Simulation summary

Crystal, System, Functional, Remark, Short lattice constant of the pseudocubic cell [angstrom], Middle pseudocubic lattice parameter [angstrom], Long-axis lattice parameter of the pseudocubic cell [angstrom]
antipolar orthorhombic (Pbca) HfO2 with Gd on 6.25% of the cation sites and compensating vacancies on 1.56% of the O sites, "clamped to the polar phase's (111) plane at +2% biaxial strain, in its own lowest orientation, one quasi-random Hf30Gd2O63 cell", r2SCAN, not checked against measurements, 5.107, 5.127, 5.281